Simulation summary

crystal  case  functional  remark  result
defect complex V_O + 2 Cl near the heterointerface of an amorphous Al2O3 film on amorphous InGaZnO4  distance from interface 1 into the amorphous Al2O3: 0.6 Å  DFT-HSE06  one site in one model; a lower structure may be missing; not checked against measurements  EB (positive = exothermic binding) from 2 atomic Cl, same charge +2 on both sides of the reaction 0.47 eV; Eb relative to 2 free Cl atoms (positive if bound), EF at the VBM of a-InGaZnO4 0.47 eV; E_bind(2 Cl) referenced to free atoms, positive for binding, at EF = midgap of a-InGaZnO4 1.20 eV; total energy gain from adding 2 free Cl atoms, with the Fermi level at the bottom of the conduction band of amorphous InGaZnO4 3.83 eV
an O vacancy with added 2 Cl near the interface of amorphous SiO2 on amorphous InGaZnO4 (model 2)  0.5 Å into the amorphous InGaZnO4 from interface 1  DFT-HSE06  one site in one model; includes a wider rearrangement of the stack; a lower structure may be missing; not checked against measurements  Eb relative to 2 free Cl atoms (positive if bound), EF at the VBM of a-InGaZnO4 1.04 eV; E_bind(2 Cl) referenced to free atoms, positive for binding, at EF = midgap of a-InGaZnO4 3.66 eV; total energy gain from adding 2 free Cl atoms, with the Fermi level at the bottom of the conduction band of amorphous InGaZnO4 6.28 eV